RPBE ΔSCF on r²SCAN+rVV10 geometries predicts that a Si atom (in H3NSi3; bonded to H, N and Si, and to 3 Ta of the surface; one of 2 alike) of reacted trisilylamine (split into H3NSi3 (on Ta) and 6 × H (on Ta)) on bare (110)-oriented tantalum surface (surface coverage 0.81 nm⁻²) (remark: its lab check passed, but had no case like this; other products may be lower) has an EB(Si 2p3/2) (EF = 0, calibrated to one experimental line) of 99.75 eV. PBEsol gives the band of the C-C stretch of CH bonded to two C and Cu (mixed with the bend of CH bonded to two C and Cu; C-C stretch of CH bonded to two C; the higher in wavenumber of 2 such; one mode per cell) at the reacting site after the step RuCp2 → Ru(C5H5)* + C5H5* on Cu(111) with no preadsorbed species (cell area 0.9 nm²) (remark: the product may have lower forms) a ⟨d⟩ of the stretching bonds of 1.435 Å. PBE0-D3(BJ)//ωB97X-D3(BJ) gives the gas-phase protolysis GeCl2(OCH3)2 + CH3OH → GeCl(OCH3)3 + HCl an enthalpy of reaction at 298 K of 29.3 kJ/mol. r²SCAN on HSE06 geometries gives P on Ge's site next to a vacancy of Ge in diamond-cubic Ge [Fd-3m] (at the measured lattice, charge 0, spin 1/2, about Cs symmetry, nucleus: Ge with 4 Ge at 2.45 to 2.46 Å, 4.16 Å from the atom with the most spin) (remark: probably depends on the cell's size; sensitive to the k-mesh) a net unpaired spin inside the atomic Voronoi polyhedron of 0.034 electrons. rev-vdW-DF2 predicts that CH3CH2OH(ads) → CH2CH2OH(ads) + H(ads) on Me-amd-precovered (2.5 nm⁻²) Ir(111) (1.61 nm² cell, Me-amd: N,N'-dimethylacetamidinate) (remark: not checked against measurements) has a reaction energy with each species adsorbed separately of 0.17 eV. LAK ΔSCF on r²SCAN geometries gives a Zn atom (with a share of the trapped electrons; neighbours O at 1.96, 2.01 and 2.10 Å; nearest metal In at 2.75 Å; 1.94 Å from the defect) at an O vacancy with one H 4.3 Å away (charge -1; as H on metal; the missing O was bonded to 2 In and 2 Zn; the metals nearest to the vacant site are In at 1.7 Å, Zn at 1.9 Å, Zn at 2.0 Å, Zn at 2.6 Å and Zn at 3.3 Å) in amorphous In-Ga-Zn oxide (In:Ga:Zn = 1:1:2) (remark: not checked against measurements; a learned potential made the glass; it may ionize in a larger cell; metals trap two of the electrons, and in HSE06 such forms are almost never as stable as charge +1; includes a lasting rearrangement of the glass; without the cell's charged background, about 0.2 eV higher per unit of positive charge) a Zn 2p XPS binding energy shift vs. the mean over Zn atoms in the defect-free film of -0.28 eV. LDA gives an antiparallel vdW heterojunction of 1L MgCl2 on 1L SnS2 during interlayer slip from AbC-AcB to AbC-BaC (anion positions in capital letters, lowest plane first, strained to remove the lattice mismatch) (remark: not checked against measurements) a cell parameter a of 3.598 Å, a change in the potential step ΔV = V(vacuum above) − V(vacuum below) of 7.6 mV, a switchable 2D polarization (half the absolute change in out-of-plane dipole moment per unit area) of 0.033 pC/m, a barrier height for sliding out of AbC AcB stacking of 11.30 meV per unit cell, an area-normalized sliding barrier from AbC AcB stacking of 1.008 meV/Å^2 and a barrier height for sliding out of AbC BaC stacking of 10.42 meV per unit cell. DD-r²SCAN predicts that a pair made of nickel at an interstitial site and a substitutional indium atom (Ni_i–In_Si) in diamond cubic elemental silicon [#227] (spin magnetic moments of 1 and 0 μB in charge states 0 and -1, respectively, metastable in charge state 0) (remark: depends on the cell's size; such values missed their lab check) has a photon energy of vertical emission on electron capture at charge 0, if radiative of 0.90 eV, a vertical excitation energy from the defect level to the CBM, initial charge state -1 of 0.95 eV, a vertical PL energy, valence band hole captured by the defect at q = -1 of 0.20 eV and a vertical photoionization energy for hole emission from charge state 0 of 0.24 eV. HSE06 predicts that a pair made of a substitutional fluorine impurity at the oxygen site and a substitutional barium impurity at the hafnium site (FO–BaHf) in monoclinic hafnium(IV) oxide [#14] (charge 0, spin 1/2, on the O site with 3 Hf at a mean 2.08 Å, about C1 symmetry, nucleus: F with 2 Hf at 2.06 to 2.19 Å and 1 Ba at 2.40 Å, part of the defect, 4.95 Å from the atom with the most spin) (remark: this charge is never the stable one; in a test radical the isotropic part was over 25% off the all-electron value) has an a_iso(¹⁹F) of -0.01 MHz and a ¹⁹F axial hyperfine parameter (A∥ − a_iso)/2 of 1.20 MHz. RPBE//rev-vdW-DF2 gives Al(acac)Cl2* on Al-terminated Ni2Al3(10-11) (acac: acetylacetonate) (remark: the same calculation in rev-vdW-DF2 missed its lab check) an energy of adsorption (negative = exothermic) of -1.02 eV and an energy of formation from Al(s), CH4(g), H2O(g), HCl(g) and H2(g) of 1.22 eV. HSE06 predicts that a substitutional tin impurity at the zirconium site (SnZr) in polar orthorhombic zirconium(IV) oxide (remark: a further charge may be stable) has a maximum stable charge state of 0.00 e and a lowest stable charge state q of -2 e. rev-vdW-DF2 gives AlH3(N(CH3)3) adsorbed on Al/Ni-terminated NiAl(110) precovered with 1.2 iPr-dad per nm² (1.64 nm² cell, iPr-dad: 1,4-diisopropyl-1,4-diazabutadiene) (remark: this method missed its lab check on clean surfaces; the clean surface's cell may differ in width) a ΔE_ads relative to the clean surface (positive = weaker adsorption) of 0.16 eV. optB88-vdW//rev-vdW-DF2 predicts that the reaction Ru(C2H5)Cp(CO)2* → Ru(C2H5)(CO)2* + (Cp)* on Ru(10-15) precovered with 8.9 O per nm² (surface cell area 1.69 nm²) (remark: the same calculation in rev-vdW-DF2 missed its lab check on clean surfaces' barriers; the layer has a lower arrangement that the search missed; the layer rearranges into a higher form than its reference, and a lower one may exist; the search may have missed a lower arrangement of the layer; DFT didn't follow the whole path; it binds differently on the clean surface; the clean surface's value is doubtful) has a coverage-induced shift of the transition-state energy from its clean-surface value, both relative to the gas phase of 2.50 eV. RPBE//r²SCAN+rVV10 predicts that the etch step HF(g) → F (on 1 Ti) + H (on 1 O), with the surface's Ti-O parted (HF splitting its H-F bond, starting over Ti and O) on bare anatase TiO2(001) (1.28 nm² surface cell) (remark: not checked against measurements; the surface is metastable, as it has a lower form) has a reaction energy relative to the separated reactants of -2.16 eV. r²SCAN ΔSCF on HSE06+D3(BJ) geometries gives an added F atom (bonded to 2 Al at 1.77 to 2.04 Å with an angle of 126°; 2.0 Å into the amorphous Al2O3 from the interface) at an O dangling bond (backed by two Al) with F in place of the O (charge 0; 2.0 Å into the amorphous Al2O3 from the interface) in a stack of Al2O3 (amorphous) on MoS2 (monolayer) (remark: atoms' shifts narrowly missed their lab check; one small model of the interface) a F 1s core binding energy relative to EV of monolayer MoS2, with one-line calibration to experiment of 684.87 eV. optB88-vdW on rev-vdW-DF2 geometries gives an ordered monolayer of the phosphonic acid C11H23O3P (R-PO(OH)2 → RPO3H* + ½ H2, R = undec-10-enyl) on bare (110)-oriented tungsten surface (grafting density 3.54 molecules/nm², 1 per simulation cell) (remark: this kind of calculation missed its lab check; such changes were mostly too negative; noisy by about 0.05 eV) an overlayer-induced change in work function ΔW of -1.96 eV.